First-principles data

H:GaP(001)-2×2, neutral S atom on P's site, each dimer carrying one hydrogen atom, supercell area 1.18 nm²
functional: HSE06-D3(BJ)//r2SCAN+rVV10
remark: r2SCAN+rVV10 missed its lab check; includes a rearrangement of the surface; its electronic state is in doubt
segregation energy from the ninth atomic layer to the top atomic layer (a covered site) (negative if favourable): -0.73 eV
segregation energy from the ninth atomic layer to the top atomic layer (a threefold site next to one anion) (negative if favourable): -1.03 eV
ΔE_seg, 9th → 3rd atomic layer (< 0 if favourable): -0.30 eV
subsurface segregation energy from the ninth to the fifth atomic plane (negative if favourable): -0.04 eV